V adatom on free-standing graphene with a F-passivated six-atom pore (one ring missing), one F on each of the 6 rim atoms, at its energetically most favourable site | r2SCAN+rVV10 (remark: the spin state depends on the k-mesh; a lower state that displaces an atom of the sheet isn't counted) | Hirshfeld spin moment of V: 2.69 μB | net spin magnetization: 3.02 μB